First-principles data

compound & symmetry & system & theory & remark & result \\
\hline
SnAlInGeO6 & R3 & - & DFT (LDA) & doubtful: it includes the strain energy of another functional's geometry & formation energy -2.09 eV/atom \\
PbSe & - & (110) film, ~13 Å thick, outermost Pb replaced by Sn & rev-vdW-DF2 & - & ionization potential 5.13 eV \\
HfNbCN & R3m, rhombohedral & neutral missing N atom (V$_\text{N}$), supercell of 28 atoms & DFT (r2SCAN) & - & mean outward shift of the defect site's first shell of neighbours 0.057 Å; largest shift of a host atom 0.077 Å \\
Mg$_{3}$Cu$_{2}$As$_{2}$Te & P4/mmm, tetragonal & Bi substituting for Te (Bi$_\text{Te}$), 1 out of 4 & DFT (PBEsol) & - & density of states within about 0.4 eV of the Fermi level 0.343 states/eV per atom \\